DFT results

Compound & Symmetry & System & Functional & Result & lab value \\
\hline
vanadium aluminum selenide V2AlSe & P6_3/mmc, No. 194 & spin-unpolarized & r²SCAN & D_calc 5.76 g/cm^3; atomisation energy per atom 4.00 eV atom⁻¹; total DOS at the Fermi energy 1.007 per eV per atom & - \\
fergusonite LaNbO4 & C2/c & - & r²SCAN & D_calc 5.85 g/cm^3; E_compound − E_competing phases -84 meV/atom; atomisation energy per atom 7.05 eV atom⁻¹ & density 5.906 g/cm³ (monoclinic, powder, X-ray density, XRD unit cell) \\
Ti-Pt-Al compound TiPtAl & P6_3/mmc, No. 194 & - & GGA-PBEsol & D_calc 9.96 g/cm^3; E_compound − E_competing phases -55 meV/atom; total DOS at the Fermi energy 0.68 per eV per atom & - \\
Ru-Sn compound Ru2Sn3 & I-42m, No. 121 & - & r²SCAN & D_calc 7.96 g/cm^3; E_compound − E_competing phases 181 meV/atom; atomisation energy per atom 4.44 eV atom⁻¹; total DOS at the Fermi energy 0.85 per eV per atom & - \\
hafnium copper nitride Hf2CuN & Cmcm, No. 63 & - & GGA-PBEsol & D_calc 12.79 g/cm^3; E_compound − E_competing phases 28 meV/atom; total DOS at the Fermi energy 0.35 per eV per atom & - \\
rock-salt zirconium monosulfide & Fm-3m, No. 225 & - & r²SCAN & D_calc 5.74 g/cm^3; E_compound − E_competing phases 298 meV/atom; atomisation energy per atom 5.88 eV atom⁻¹; total DOS at the Fermi energy 0.66 per eV per atom & - \\
CdIn4Sb4S & R3m, No. 160 & - & r2SCAN+rVV10 & D_calc 5.50 g/cm^3; E_compound − E_competing phases 39 meV/atom; atomisation energy per atom 2.88 eV atom⁻¹ & - \\
Cu2ZnGeTe2S2 & P1, No. 1 & - & r²SCAN & D_calc 5.38 g/cm^3; E_compound − E_competing phases 55 meV/atom; atomisation energy per atom 3.30 eV atom⁻¹ & - \\
Sr-Mn-Al compound SrMn3Al9 & C2/m, No. 12 & - & r²SCAN & D_calc 3.81 g/cm^3; E_compound − E_competing phases 31 meV/atom; atomisation energy per atom 3.61 eV atom⁻¹; total DOS at the Fermi energy 0.38 per eV per atom & - \\
yttrium scandium nitride Y5ScN6 & C2/m, No. 12 & - & r²SCAN & D_calc 5.62 g/cm^3; E_compound − E_competing phases 35 meV/atom; atomisation energy per atom 6.41 eV atom⁻¹ & - \\
chalcopyrite MgSiP2 & I-42d & - & r2SCAN+rVV10 & D_calc 2.29 g/cm^3; E_compound − E_competing phases -78 meV/atom; atomisation energy per atom 3.95 eV atom⁻¹ & density 2.296 g/cm³ (chalcopyrite, X-ray) \\
praseodymium uranium nitride Pr3UN4 & P2/c, No. 13 & - & r2SCAN+rVV10 & D_calc 9.01 g/cm^3; E_compound − E_competing phases 6 meV/atom; total DOS at the Fermi energy 0.32 per eV per atom & - \\
Nb-Pd-In compound Nb2PdIn & Pmma, No. 51 & - & r²SCAN & D_calc 9.51 g/cm^3; E_compound − E_competing phases -8 meV/atom; atomisation energy per atom 5.16 eV atom⁻¹; total DOS at the Fermi energy 0.53 per eV per atom & - \\
Sc-Pt compound Sc5Pt3 & P6_3/mcm, No. 193 & - & r²SCAN & D_calc 8.68 g/cm^3; E_compound − E_competing phases 29 meV/atom; atomisation energy per atom 5.72 eV atom⁻¹; total DOS at the Fermi energy 0.91 per eV per atom & - \\
sodium zinc orthophosphate & P2_1/c, No. 14 & - & r2SCAN+rVV10 & D_calc 3.25 g/cm^3; E_compound − E_competing phases 8 meV/atom; atomisation energy per atom 4.83 eV atom⁻¹ & - \\
CdAlBiTe & Pmn21 & - & r²SCAN & D_calc 5.90 g/cm^3; E_compound − E_competing phases -1 meV/atom; atomisation energy per atom 2.59 eV atom⁻¹ & - \\
higher manganese silicide Mn4Si7 & - & spin-unpolarized & r²SCAN & D_calc 5.42 g/cm^3; atomisation energy per atom 4.38 eV atom⁻¹ & Mn4Si7 (tetragonal Mn4Si7 type, P-4c2): density 5.186 g/cm³ \\
zircon-type neodymium orthovanadate & - & - & HSE06 & D_calc 4.96 g/cm^3; E_compound − E_competing phases -258 meV/atom & - \\
Hg7Cd16RhSe16S8 & P1, No. 1 & - & r2SCAN+rVV10 & D_calc 6.14 g/cm^3; E_compound − E_competing phases 68 meV/atom; atomisation energy per atom 2.62 eV atom⁻¹; total DOS at the Fermi energy 0.00 per eV per atom & - \\
Ba2MoO5 & Pnma & - & r2SCAN+rVV10 & D_calc 6.23 g/cm^3; E_compound − E_competing phases -35 meV/atom; atomisation energy per atom 5.97 eV atom⁻¹ & - \\
BaPt(AsO4)2 & C2/m, No. 12 & - & r²SCAN & D_calc 5.82 g/cm^3; E_compound − E_competing phases 21 meV/atom; atomisation energy per atom 4.59 eV atom⁻¹ & - \\
CuGaGeS4 & I-4, No. 82 & - & r²SCAN & D_calc 3.93 g/cm^3; E_compound − E_competing phases 2 meV/atom; atomisation energy per atom 3.78 eV atom⁻¹ & CuGaGeS4 (tetragonal): density 3.88 g/cm³ (calculated from lattice parameters, X-ray) \\
copper dithiocyanate & P-1, No. 2 & - & r2SCAN+rVV10 & D_calc 2.55 g/cm^3; E_compound − E_competing phases 341 meV/atom; atomisation energy per atom 4.81 eV atom⁻¹ & density 2.356 g/cm³ \\
lithium niobium oxide Li8Nb2O9 & P-1, No. 2 & - & r²SCAN & D_calc 3.56 g/cm^3; E_compound − E_competing phases -13 meV/atom; atomisation energy per atom 5.23 eV atom⁻¹ & - \\
epsilon-bismuth sesquioxide & - & - & r²SCAN & D_calc 8.51 g/cm^3; E_compound − E_competing phases -40 meV/atom; atomisation energy per atom 3.90 eV atom⁻¹ & Bi2O3 (P21/c): cohesive energy 3.61 eV per atom (heats of formation); Bi2O3 (α, P21/c): density 9.2 g/cm³ (directly measured density) \\
LiMg2Zn & Fm-3m & - & r²SCAN & D_calc 2.82 g/cm^3; E_compound − E_competing phases -21 meV/atom; atomisation energy per atom 1.76 eV atom⁻¹; total DOS at the Fermi energy 0.24 per eV per atom & - \\
Al2CS & R-3m, No. 166 & - & r2SCAN+rVV10 & D_calc 2.65 g/cm^3; E_compound − E_competing phases -27 meV/atom; atomisation energy per atom 5.30 eV atom⁻¹ & - \\
yttrium metaborate & C2/c, No. 15 & - & r2SCAN+rVV10 & D_calc 3.81 g/cm^3; E_compound − E_competing phases 6 meV/atom; atomisation energy per atom 7.05 eV atom⁻¹ & - \\
silver bismuth copper selenide Ag2BiCuSe4 & I-42m, No. 121 & - & r2SCAN+rVV10 & D_calc 6.41 g/cm^3; E_compound − E_competing phases 121 meV/atom; atomisation energy per atom 3.10 eV atom⁻¹; total DOS at the Fermi energy 0.59 per eV per atom & - \\
Mn-Ni-Zn compound MnNi4Zn3 & P4/mmm, No. 123 & - & r²SCAN & D_calc 8.61 g/cm^3; E_compound − E_competing phases 17 meV/atom; atomisation energy per atom 3.53 eV atom⁻¹; total DOS at the Fermi energy 0.34 per eV per atom & - \\
InOsO4 & P21/c & - & r²SCAN & D_calc 8.64 g/cm^3; atomisation energy per atom 5.05 eV atom⁻¹ & - \\
gallium aluminum phosphide Ga2AlP3 & I-4m2, No. 119 & - & r²SCAN & D_calc 3.52 g/cm^3; E_compound − E_competing phases 3 meV/atom; atomisation energy per atom 3.83 eV atom⁻¹ & - \\